DFT results

Q: What does LAK on r2SCAN geometries give for germanium-doped R3m InGaZnO4 with a dopant concentration of 1.4×10²¹ cm⁻³ (11.1% of the indium sites) (ordered uncharged dopants in a crystal with separate gallium and zinc layers, r2SCAN-optimized lattice of the undoped material, spin-orbit effects ignored) (remark: the same calculation in HSE06 missed its lab check)?
A: The theoretical Δ(EC − EV) on doping for the host-like band edges is -0.176 eV.

Q: What does LAK on r2SCAN geometries give for Si3Ge (P-4m2) with Al on 1.04% of the Si sites (3.8×10²⁰ cm⁻³) (ordered alloy, periodic array of neutral dopants, site beside 2 Si and 2 Ge, at the undoped r2SCAN lattice, site symmetry mm2, no spin-orbit coupling) (remark: the same calculation in HSE06 missed its lab check; another form is close in energy, and other methods may prefer it)?
A: The theoretical Δ(EC − EV) on doping for the host-like band edges is -0.052 eV.

Task: estimate the HSE06 on r2SCAN geometries result for 4H-SiC (P63mc) with Bi on 2.08% of the Si sites (1.0×10²¹ cm⁻³) (periodic array of neutral dopants, site beside 4 C (quasi-cubic), at the undoped r2SCAN lattice, site symmetry 3m, no spin-orbit coupling) (remark: not checked against measurements; another form is close in energy, and other methods may prefer it).
Answer: theoretical Δ(EC − EV) on doping for the host-like band edges -0.083 eV

Task: estimate the LAK on r2SCAN geometries result for GaN (P63mc) with Sn on 6.25% of the Ga sites (2.7×10²¹ cm⁻³) (periodic array of neutral dopants, at the undoped r2SCAN lattice, no spin-orbit coupling) (remark: the same calculation in HSE06 missed its lab check).
Answer: theoretical Δ(EC − EV) on doping for the host-like band edges -0.267 eV